Computed values

compound & space group & functional & result \\
\hline
monoclinic Sc8As4S3 & C2/m, no. 12 & DFT (r2SCAN) & average QTAIM charge of Sc 1.52 e; average QTAIM charge of As -1.84 e; average QTAIM charge of S -1.60 e \\
tetragonal RbAu4In2 & I4/mcm, no. 140 & DFT (r2SCAN) & average QTAIM charge of Rb 0.75 e; average QTAIM charge of Au -0.55 e; average QTAIM charge of In 0.72 e \\
tetragonal BaIr2GaSi & P4/nmm, no. 129 & DFT (r2SCAN) & average QTAIM charge of Ba 1.24 e; average QTAIM charge of Ir -1.29 e; average QTAIM charge of Ga 0.51 e; average QTAIM charge of Si 0.83 e \\
hexagonal YIrIn & P-62m, no. 189 & DFT (r2SCAN) & average QTAIM charge of Y 1.72 e; average QTAIM charge of Ir -1.88 e; average QTAIM charge of In 0.16 e \\
PrH2I & R-3m & r²SCAN+rVV10 & average QTAIM charge of Pr 1.87 e; average QTAIM charge of H -0.64 e; average QTAIM charge of I -0.60 e \\
BaRhPdSb2 & P4/nmm & DFT (r2SCAN) & average QTAIM charge of Ba 1.27 e; average QTAIM charge of Rh -0.76 e; average QTAIM charge of Pd -0.51 e; average QTAIM charge of Sb -0.01 e \\
rhombohedral SnAs2Po4 & R-3m, no. 166 & r²SCAN+rVV10 & average QTAIM charge of Sn 0.46 e; average QTAIM charge of As -0.05 e; average QTAIM charge of Po -0.09 e \\
rhombohedral Tl4Ba3O9 & R3, no. 146 & DFT (r2SCAN) & average QTAIM charge of Tl 1.53 e; average QTAIM charge of Ba 1.58 e; average QTAIM charge of O -1.21 e \\
tetragonal TaRuPd2 & P4/mmm, no. 123 & DFT (r2SCAN) & average QTAIM charge of Ta 1.52 e; average QTAIM charge of Ru -0.43 e; average QTAIM charge of Pd -0.54 e \\
Sr10MnRu4O20 & I4/mmm & r²SCAN+U & average QTAIM charge of Sr 1.60 e; average QTAIM charge of Mn 1.94 e; average QTAIM charge of Ru 1.84 e; average QTAIM charge of O -1.26 e \\
tetragonal Cs3NbCl7 & P4/mbm, no. 127 & r²SCAN+rVV10 & average QTAIM charge of Cs 0.88 e; average QTAIM charge of Nb 2.21 e; average QTAIM charge of Cl -0.69 e \\
Hf3Ni20B6 & Fm-3m & DFT (r2SCAN) & average QTAIM charge of Hf 1.71 e; average QTAIM charge of Ni -0.15 e; average QTAIM charge of B -0.34 e \\
rhombohedral MgInTe2 & R-3m, no. 166 & r²SCAN+rVV10 & average QTAIM charge of Mg 1.60 e; average QTAIM charge of In 0.74 e; average QTAIM charge of Te -1.17 e \\
tetragonal ZrTiN2 & P4/mmm, no. 123 & DFT (r2SCAN) & average QTAIM charge of Zr 2.09 e; average QTAIM charge of Ti 1.75 e; average QTAIM charge of N -1.92 e \\
orthorhombic BaAlSn3 & Cmcm, no. 63 & DFT (r2SCAN) & average QTAIM charge of Ba 1.30 e; average QTAIM charge of Al 0.93 e; average QTAIM charge of Sn -0.74 e \\
rhombohedral Ba4Mn3AmO12 & R-3m, no. 166 & r²SCAN+U & average QTAIM charge of Ba 1.61 e; average QTAIM charge of Mn 1.95 e; average QTAIM charge of Am 2.32 e; average QTAIM charge of O -1.22 e \\
K2BaRhO4 & I-4m2 & DFT (r2SCAN) & average QTAIM charge of K 0.82 e; average QTAIM charge of Ba 1.58 e; average QTAIM charge of Rh 1.28 e; average QTAIM charge of O -1.13 e \\
orthorhombic tin(IV) fluoride (SnF4) & Ccce, no. 68 & r²SCAN+rVV10 & average QTAIM charge of Sn 2.86 e; average QTAIM charge of F -0.71 e \\
monoclinic Ag2InAl & C2/m, no. 12 & DFT (r2SCAN) & average QTAIM charge of Ag -0.48 e; average QTAIM charge of In 0.13 e; average QTAIM charge of Al 0.83 e \\
cubic Yb2ZnSe4 & Fd-3m, no. 227 & r²SCAN+rVV10 & average QTAIM charge of Yb 1.75 e; average QTAIM charge of Zn 0.90 e; average QTAIM charge of Se -1.10 e \\
orthorhombic LaCoSi2 & Cmcm, no. 63 & DFT (r2SCAN) & average QTAIM charge of La 1.48 e; average QTAIM charge of Co -0.67 e; average QTAIM charge of Si -0.41 e \\
triclinic C24H22FeN4O2 & P-1, no. 2 & r²SCAN+rVV10 & average QTAIM charge of N -1.31 e; average QTAIM charge of H 0.12 e; average QTAIM charge of Fe 0.84 e; average QTAIM charge of C 0.18 e; average QTAIM charge of O -1.24 e \\
orthorhombic Hf3Ni4Ge4 & Immm, no. 71 & DFT (r2SCAN) & average QTAIM charge of Hf 1.64 e; average QTAIM charge of Ni -0.44 e; average QTAIM charge of Ge -0.79 e \\
monoclinic Pd2As2O7 & C2/m, no. 12 & DFT (r2SCAN) & average QTAIM charge of Pd 1.04 e; average QTAIM charge of As 2.85 e; average QTAIM charge of O -1.11 e \\